At the transition-state theory on r2SCAN+rVV10 level, the reaction SiHCl2* → SiHCl* + Cl* (decomposition of an adsorbed fragment; the group's Cl moves to a surface Si atom that is three or more bonds from its site, and its Si atom bonds to a surface Si atom that is two bonds from its site) at the two atoms of one dimer (Si-SiHCl2 and Si-H) on Si0.5Ge0.5(001)-(2×1) at the Si in-plane lattice parameter (ε = −2.0%), otherwise clean (A = 2.36 nm² per surface cell) (remark: this method missed its lab check on barriers; a state with two lone dangling bonds may have a lower, spin-polarized form; one random arrangement of the alloy) shows a base-10 logarithm of the barrier-crossing rate constant in s⁻¹ at 400 °C of 7.6, a base-10 logarithm of the barrier-crossing rate constant in s⁻¹ at 600 °C of 8.7, a base-10 logarithm of the barrier-crossing rate constant in s⁻¹ at 800 °C of 9.4 and a base-10 logarithm of the barrier-crossing rate constant in s⁻¹ at 1000 °C of 9.9. At the HISS level, the (H_i–Li_Ga) defect complex in beta-gallium sesquioxide (space group C2/m) (Ga site type: 4 × O at mean 1.84 Å, spin polarization 2 μB at q = +1 and 1 μB at q = 0) (remark: such values missed their lab check) shows a Franck–Condon shift d_FC in charge state +1, from the geometry of charge state 0 of 1.37 eV, a Huang–Rhys factor in charge state +1, starting from the geometry of charge state 0 of 32, an effective phonon energy at charge +1, +1/0 configuration coordinate of 38 meV, a Franck–Condon shift d_FC in charge state 0, from the geometry of charge state +1 of 1.52 eV, a Huang–Rhys factor in charge state 0, starting from the geometry of charge state +1 of 32 and an effective phonon energy at charge 0, +1/0 configuration coordinate of 44 meV. At the ωB97M-V/SMD//B3LYP-D4 level, OH⁻-induced rupture of the Ge-O linkage in the Ge(SiH3)3-OH cluster (a model of SiGe) in aqueous solution (3 added explicit waters, c(etchant) = 1 mol/L, along the associative path) (remark: this method missed its lab check) shows a Gibbs free energy of the reactant complex relative to the separated reactants at 25 °C of 11.2 kJ/mol, a Gibbs energy of activation for TS1 measured from the separated reactants (Ge-O formation and H transfer, 25 °C) of 28.9 kJ/mol, a Gibbs free energy change for forming the intermediate adduct from the separated reactants at 25 °C of 24.3 kJ/mol, a Gibbs free energy of TS2 (Ge–O bond cleavage with H transfer) relative to the separated reactants at 25 °C of 27.9 kJ/mol and a relative Gibbs energy of the post-reaction complex (25 °C, separated reactants as zero) of 9.9 kJ/mol. At the r²SCAN level, interstitial In near the interface of a-SiO2 on a-InGaZnO4 (interface model 2) (3.7 Å into the amorphous SiO2 from interface 2, bonded to 4 O at charge +3, bonded to 1 O at charge +1, Fermi level at the VBM of amorphous InGaZnO4, against tetragonal In) (remark: one site in one model; includes a wider rearrangement of the stack; not converged with the cell's size; an unsure charge correction; not checked against measurements) shows a formation energy, charge state +3 of -5.82 eV. At the r2SCAN on r2SCAN+rVV10 geometries level, a surface Ti atom (bonded to 5 O and H; 0.8 Å below the adsorbate-free surface's top heavy atom) beside intact adsorbed SiH3(NiPr2) on bare anatase TiO2(101) (coverage 0.86 per nm²) (remark: less sure, as electrons probably drifted into a level that the hole pulls down) shows an atoms-in-molecules (AIM) charge on Ti with the core vacancy present and its charge counted of 2.03 e. According to ωB97M-V/SMD//B3LYP-D4, the reaction in water of the H2PO4⁻ anion with the silicon nitride model compound Si(NHSiH3)2(NH2)-NHSiH3 to break the Si–N bond (3 added explicit waters, c(etchant) = 1 mol/L, along the associative path) (remark: this method missed its lab check) has a relative Gibbs energy of the post-reaction complex (25 °C, separated reactants as zero) of -20.0 kJ/mol. At the PBE0-D3(BJ)/SMD//B3LYP-D4 with no outer waters level, the aqueous conversion of [RuO(SO4)(H2O)4] (octahedral, triplet, ligand bound by 1 sulfuryl O) to [RuO(SO4)(H2O)3] (octahedral, triplet, ligand bound by 2 sulfuryl O) (balanced by liquid water; ligand, in any protonation state: sulfate) (remark: not checked against measurements) shows a standard Gibbs energy change at 25 °C of 10.7 kJ/mol. At the HSE06 on r2SCAN+rVV10 geometries level, monoclinic P21/c Hf0.5Zr0.5O2 with 6.25% cation-site Ca doping and 3.12% of O sites vacant for charge compensation (Hf15Zr15Ca2O62 SQS supercell, one configuration, matched to the polar phase's (111) plane at +2% biaxial strain, own lowest-energy orientation) (remark: not checked against measurements) shows a ΔE relative to the polar Pca2_1 film of -1.6 meV per formula unit. At the TASK level, substitutional carbon (C_O) near the interface in an amorphous HfO2-on-InGa3Zn2O8 stack, both layers amorphous (z = 6.8 Å into amorphous InGa3Zn2O8, with z = 0 at interface 2) (remark: one site in one model; a metastable level in HSE06; the glass itself may hold the carrier; the defect moves or rebonds away from this site; includes a wider rearrangement of the stack; an unsure charge correction; its depth differs with its charge; the same calculation in HSE06 missed its lab check) shows a defect level (+6/+4) above E_V of a-InGa3Zn2O8 of 2.39 eV. At the PBEsol on rescaled r2SCAN geometries level, the Cu_Al-O_i pair in aluminium (Al) (space group Fm-3m) (supercell of 108 sites, pair distance 4.43 Å, 1 shared host neighbour, O with 4 neighbouring Al) (remark: not checked against measurements; may not be converged with the k-mesh) shows a binding energy of the complex (positive if association is favoured) of 0.009 eV. At the LAK on r2SCAN+rVV10 geometries level, 2H-phase MoS2 (P63/mmc) with 4.17% Tc-for-Mo substitution (dopant concentration 7.7×10²⁰ cm⁻³) (no SOC, bulk layered, periodic neutral dopants at the undoped r2SCAN+rVV10 lattice constants, mm2 site) (remark: not checked against measurements; another form is close in energy, and other methods may prefer it; one dopant per cell can't show mixed charge states) shows a number of delocalized host-band carriers per dopant atom of 0.00. At the RPBE//rev-vdW-DF2 level, the reaction HfHCpCl2* → HfCpCl2* + H* on Hf/N-terminated HfN(100) (remark: this method puts whole depositions too far uphill) shows a reaction energy at infinite separation of the adsorbed species of 0.59 eV. At the r2SCAN with HSE06 band edges level, an Ir_Al center in YAG (yttrium aluminium garnet) (Wyckoff site 16a, coordination number 6 with O ligands, mean distance 1.92 Å, optimal growth conditions for this dopant, elemental-referenced chemical potentials 0 eV (Ir) and -6.28 eV (Al)) (remark: not checked against measurements) shows a charge-state +2 formation energy (E_F at the VB maximum) of -3.24 eV, a charge-state +1 formation energy (E_F at the VB maximum) of -1.63 eV, a charge-state 0 formation energy (E_F at the VB maximum) of 1.07 eV, a charge-state -1 formation energy (E_F at the VB maximum) of 6.85 eV, a charge-state -2 formation energy (E_F at the VB maximum) of 12.57 eV and a formation energy with the Fermi level at midgap of 1.07 eV. According to PBEsol on HSE06 geometries, the (Zn_Al–S_N) defect complex in w-aluminium nitride (charge +1, spin 1/2, about Cs symmetry, nucleus: Al with 4 N at 1.87 to 1.91 Å, 1.91 Å from the atom with the most spin, mean of 2 alike) has a ²⁷Al C_Q of 4.37 MHz and a local spin population from Voronoi analysis of 0.000 electrons. According to DD-PBE0 on HSE06 geometries, Ag on Hf's site in HfZrO4 (space group Pc) (polar orthorhombic phase, Hf and Zr in alternate (001) planes, charge +1, spin 1, about C1 symmetry, nucleus: O with 2 Hf at 2.09 to 2.13 Å, 1 O at 2.19 Å and 1 Zr at 2.20 Å, 6.3 Å from the atom with the most spin) (remark: a lower, rearranged state exists) has an a_iso(¹⁷O) of -25.7 MHz, a ¹⁷O dipolar hyperfine coupling T (A∥ = a_iso + 2T) of -29.1 MHz, an oxygen-17 quadrupole coupling constant (QCC) of -4.94 MHz and a local spin population from Voronoi analysis of 0.357 electrons. At the optB88-vdW//rev-vdW-DF2 level, the reaction Ti(CH3CH(CH3)O)4* → Ti(CH3CH(CH3)O)3* + CH3CH(CH3)O* on Si/Ti-terminated C54-TiSi2(131) (axes a < b < c) (remark: the same calculation in rev-vdW-DF2 missed its lab check; the barrier may be too low, as DFT didn't follow the whole path) shows an activation energy (E_a) relative to the adsorbed reactant state of 0.17 eV and an apparent activation energy relative to the gas-phase reactant of -3.84 eV.